Computed values

HSE06 gives a (100)-oriented Sr<sub>2</sub>ScO<sub>3</sub>Cl surface in P4/nmm (slab thickness = 8.1 Å) an electron affinity of 1.38 eV.
r2SCAN predicts that a (110)-oriented VWSi<sub>4</sub> surface in P4/mmm (slab thickness = 9.0 Å) has a surface energy of 2.33 J/m2.
PBEsol gives a neutral V-on-Mo antisite in VMoMn4 in F-43m (24-atom cell) a density of states within about 0.4 eV of the Fermi level of 1.444 states/eV per atom.
PBEsol gives a (100)-oriented V<sub>5</sub>Sn surface in Cmmm (slab thickness = 4.3 Å) a work function of 4.74 eV.